Computed values

Calculations on Hg substituting for Ga in GaAl2P2Sb (I-4m2) (1 in 5) with DFT-PBEsol yield a theoretical widest gap near the Fermi level of 0.964 eV and a theoretical gap between filled and empty levels of 0.000 eV. With PBEsol+DMFT, we obtain for a neutral Fe_Co center in intermetallic TaFeCo4 (F-43m) (24-atom simulation cell) a largest lasting moment of a d shell in the paramagnet of 2.311 μB and a largest instantaneous moment of a d shell of 2.615 μB. With DFT-HSE06, we obtain for BeCu2GeSe4 (Amm2) a density of states within about 0.4 eV of the Fermi level of 0.092 states/eV per atom. Calculations on Se5Ta2Te3W2 (P1) with rev-vdW-DF2 yield a density of states within about 0.4 eV of the Fermi level of 0.544 states/eV per atom. Calculations on intermetallic YSc3Zn8 (P3m1) with BEEF-vdW yield a density of states within about 0.4 eV of the Fermi level of 0.855 states/eV per atom. Calculations on BeMgP4Si2 (I-4) with SCAN yield an energy of formation of -0.4 eV/atom. With vdW-DF-C09, we obtain for a P_N center (site 2 of 2) in Ti4InN3 (titanium indium nitride) (P63/mmc) (with 4.17% phosphorus) a theoretical gap between filled and empty levels of 0.000 eV. Calculations on Ta substituting for V (site 1 of 2) in HfV2MoO6 (R3) (1 in 8) with PBEsol+DMFT yield a largest lasting moment of a d shell in the paramagnet of 2.819 μB and a largest instantaneous moment of a d shell of 2.934 μB. Calculations on a Si_Ge center in GeSb4Se4 (P-3m1) (site fraction 1/4) with revPBE0 yield a theoretical widest gap near the Fermi level of 0.256 eV and a theoretical gap between filled and empty levels of 0.256 eV. With EAM (force field), we obtain for MoW4Al (C2/m) a shear modulus (Hill average) of 110.8 GPa, a Young's modulus (Hill average) of 288.5 GPa, a highest zone-centre vibration of the computed cell of 318.1 cm⁻¹, an energy of mixing from Mo5Al and W5Al in the C2/m structure of 15.90 meV/atom, a Poisson's ratio (Hill average) of 0.302 and a longitudinal speed of sound in a polycrystal of 5.166 km/s. With optB88-vdW, we obtain for a Ca_Mg center (next to 1 Mg, 9 Ni, 3 Rh and 3 Y) in intermetallic Mg3YRhNi7 (Cm) (site fraction 1/9) (remark: doubtful: it includes the strain energy of another functional's geometry) a substitution energy of -0.2 eV. Calculations on HfZrSn2S8 (I-4m2) with PET-MAD-S 1.6 (machine-learned potential) (remark: doubtful: the cell is unstable against strain in DFT) yield a bulk modulus of 84 GPa.